Compound; Symmetry; System; Theory; Remark; Result
silver indium ditelluride; R3m; neutral Ag antisite on the In site, 28-atom simulation cell; GGA-PBE; doubtful; DOS within ~0.4 eV of EF 0.260 states/eV per atom
TiTaCN; R3m; -; r²SCAN; -; "lattice constant a 3.084 Å; lattice parameter c 15.21 Å"
Hf2Zr2C3N; R3m; neutral C antisite on the N site, 32-atom simulation cell; LAK; -; DOS within ~0.4 eV of EF 0.130 states/eV per atom
WMoSe2Te2; P3m1; W-site Cr, substituted fraction x = 1/4; LDA; doubtful; "calculated largest eigenvalue gap in the neighborhood of the Fermi level 0.436 eV; calculated gap between the highest occupied and lowest unoccupied levels 0.436 eV"